Compound	Symmetry	Theory	Electron effective mass at 14° from [101̄] [m_0]	Electron effective mass at 14° from [101] [m_0]	Electron effective mass along the b axis [m_0]
tin tungsten oxide SnWO₄	No. 13	r2SCAN meta-GGA	1.4	3.0	8.7